DFT results

Calculations on the (3 3 1) fluorite calcium difluoride surface (F-terminated, with Ca beneath) with r²SCAN yield an occupied surface-state energy referenced to the valence band top of 0.15 eV and an azimuthally averaged tensile surface stress of 1.0 N/m.

Calculations on the (0 1 0) Nb₂Te₃O₁₁ surface in P2₁2₁2, no. 18 (O-terminated, with Te beneath) with r²SCAN yield an occupied surface-state energy referenced to the valence band top of 0.35 eV and an azimuthally averaged tensile surface stress of 0.6 N/m.

Calculations on the (1 1 0) facet of Na₂NbO₂(AsO₄) in C2/c, no. 15 (terminated by 2 O, with Na beneath) with r²SCAN yield an occupied surface-state energy referenced to the valence band top of 0.51 eV and an azimuthally averaged tensile surface stress of 0.7 N/m.

Calculations on the (111) surface of Ca2SnO4 in Pbam (ending in 2 O over CaO) with r²SCAN yield an occupied surface-state energy referenced to the valence band top of 0.52 eV and an azimuthally averaged tensile surface stress of 0.2 N/m.

With r²SCAN, we obtain for the (31-40) surface of Ba3InCl3F6 in P63/m (ending in 2 Cl over BaCl (out of BaClF6), 2 F (out of BaClF6), Ba, Ba, In, 2 Cl, BaClF4 (out of BaClF6), 6 F (out of BaClF6) and Ba) an occupied surface-state energy referenced to the valence band top of 0.11 eV and an azimuthally averaged tensile surface stress of 0.5 N/m.

With r²SCAN, we obtain for the (110) surface of LiDyP4O12 in C2/c (ending in half a plane of P2O4 over O) (remark: 4f levels left out) an occupied surface-state energy referenced to the valence band top of 1.18 eV, a lowest empty surface level below the bottom of the conduction band of 0.24 eV and an azimuthally averaged tensile surface stress of 1.4 N/m.

With r²SCAN, we obtain for the (1-10) surface of InAsO4·H2O in P-1 (ending in H (out of H2O) over OH (out of H2O) and O) an occupied surface-state energy referenced to the valence band top of 0.41 eV and an azimuthally averaged tensile surface stress of 1.0 N/m.

With r²SCAN, we obtain for the (2 0 1) YSc₃O₆ surface in Ia-3, no. 206 (terminated by O (out of 4 O), with Sc, ScO, O, 3 O (out of 4 O) and Y₂Sc₂ beneath) an occupied surface-state energy referenced to the valence band top of 0.66 eV and an azimuthally averaged tensile surface stress of -0.6 N/m.

With r²SCAN, we obtain for the (10-10) surface of Fe(IO3)3 in P63 (ending in O over O, I and O) an occupied surface-state energy referenced to the valence band top of 0.42 eV and an azimuthally averaged tensile surface stress of 0.1 N/m.

Calculations on the (11-20) La₂MgVO₆ surface in R-3, no. 148 (O-terminated, with O and O beneath) with r2SCAN+U yield an occupied surface-state energy referenced to the valence band top of 0.18 eV and an azimuthally averaged tensile surface stress of 1.3 N/m.

With r2SCAN+U, we obtain for the (1 1 0) facet of nickel(II) chromate (NiCrO₄) in Cmcm, no. 63 (O-terminated, with Cr and 2 O beneath) an occupied surface-state energy referenced to the valence band top of 0.60 eV and an azimuthally averaged tensile surface stress of 0.4 N/m.

With r²SCAN, we obtain for the (0 0 1) facet of strontium orthogermanate (Sr₂GeO₄) in Fddd, no. 70 (terminated by 2 O, with Sr₂Ge beneath) an occupied surface-state energy referenced to the valence band top of 0.35 eV and an azimuthally averaged tensile surface stress of 0.5 N/m.

With r2SCAN+rVV10, we obtain for the (1 1 -1) C₄H₈CuN₄O₈ surface in C2/c, no. 15 (terminated by O (out of HO₃), with N, H, O, HO₂ (out of HO₃) and H beneath) an occupied surface-state energy referenced to the valence band top of 0.12 eV and an azimuthally averaged tensile surface stress of 0.0 N/m.

Calculations on the (11-20) surface of La3CuSiS7 in P63 (ending in La over LaS) with r²SCAN yield an occupied surface-state energy referenced to the valence band top of 0.56 eV, a lowest empty surface level below the bottom of the conduction band of 0.28 eV and an azimuthally averaged tensile surface stress of 0.3 N/m.

Calculations on the (1 0 0) facet of silver(I) disulfate (Ag₂S₂O₇) in P-1, no. 2 (O-terminated, with O, O and 2 Ag beneath) with r²SCAN yield an occupied surface-state energy referenced to the valence band top of 0.37 eV and an azimuthally averaged tensile surface stress of 0.2 N/m.

With r2SCAN+rVV10, we obtain for the (1 0 0) olivine-type Ca₂SiSe₄ surface (Ca-terminated, with 2 Se beneath) an occupied surface-state energy referenced to the valence band top of 0.81 eV and an azimuthally averaged tensile surface stress of -1.0 N/m.